Simulation summary

According to MACE-MPA-0 (machine-learned potential), V6PdGa (Pm-3) has a min. optical phonon freq. at Γ (imag. as negative) of 90.18 cm-1.

At the N12 level, Cs2TeI6 (cesium hexaiodotellurate(IV)) (Fm-3m, No. 225) shows a min. optical phonon freq. at Γ (imag. as negative) of 14.87 cm-1, a ⟨ε∞⟩ of 4.801, a static refractive index n(0) averaged over directions of 2.191 and a linear birefringence (e-ray index minus o-ray index) of 0.000.

According to EAM (force field), Co8Ag (I4/mmm) has a min. optical phonon freq. at Γ (imag. as negative) of 131.1 cm-1.

According to DFT-r2SCAN, Cs2UO4 (I4/mmm) (+1.5% biaxial strain in the (001) plane) has a min. optical phonon freq. at Γ (imag. as negative) of 65.82 cm-1, a ⟨ε∞⟩ of 3.777, a static refractive index n(0) averaged over directions of 1.943 and a linear birefringence (e-ray index minus o-ray index) of -0.221.

At the PET-OMat-S (machine-learned potential) level, Pb3Y2MoO9 (P-3m1) shows a min. optical phonon freq. at Γ (imag. as negative) of -110.7 cm-1.

At the DFT-r2SCAN level, NiCrY2Ge4 (Amm2, No. 38) (remark: not the ground state) shows a min. optical phonon freq. at Γ (imag. as negative) of 27.79 cm-1.

At the PET-OMat-S (machine-learned potential) level, Ga2CuRh4Mn (P4/mmm, No. 123) shows a min. optical phonon freq. at Γ (imag. as negative) of 85.35 cm-1.

At the DFT-r2SCAN level, Pt2AuAl (P4/mmm) shows a min. optical phonon freq. at Γ (imag. as negative) of 62.37 cm-1.